sphalerite-structure AlN:(Be,Hf) with 16.7 at.% Be and 16.7 at.% Hf relative to all cations, unstressed, disorder represented by a single Al₃₂Be₈Hf₈N₄₈ quasirandom cell by DFT (LDA) (remark: not checked against measurements) → cell length a 4.374 Å
gas-phase reaction AlH2(CH3CH(CH3)O) → AlH2(CH3) + CH3CHO by RPBE//PBE0-D3(BJ) (remark: the same calculation in ωB97M-V missed its lab check on main-group barriers) → ΔH‡ at 298 K for one step 134.1 kJ mol⁻¹
clean Ru(0001), reaction HfCp(NMe2)3 → Hf(C5H5)(NMe2)2* + NMe2* (HfCp(NMe2)3 = (cyclopentadienyl)tris(dimethylamido)hafnium) at a full inhibitor layer of HCOOH (bound by HCOOH → CHO2* + ½ H2; 7.6 per nm²), less one molecule per cell,, cell footprint 1.57 nm², gas pressure set to 10 Pa by transition-state theory on optB88-vdW//r²SCAN+rVV10 (remark: not checked against measurements; an unconfirmed saddle; the inhibitors move aside, over an unknown barrier; with estimated vibrations) → log10 of the net turnover frequency in s⁻¹ at 150 °C, neglecting competing reactions -17.6, log10 of the net turnover frequency in s⁻¹ at 250 °C, neglecting competing reactions -15.6, log10 of the net turnover frequency in s⁻¹ at 350 °C, neglecting competing reactions -14.2
Hf-site co-substituted SrHfO₃ perovskite (1 Al + 1 Nb, 8-f.u. cell), most favorable arrangement found, cell and ions relaxed, space group P-1, referred to pseudo-cubic axes a ≤ b ≤ c by PBEsol on r²SCAN+rVV10 geometries (remark: not checked against measurements) → a-axis Born effective charge averaged over the Sr atoms 2.54 e, ⟨Z*bb⟩ of Sr 2.54 e, mean cc component of the Born effective charge tensor of Sr 2.53 e, a-axis Born effective charge averaged over the Hf atoms 5.72 e, ⟨Z*bb⟩ of Hf 5.72 e, mean cc component of the Born effective charge tensor of Hf 5.75 e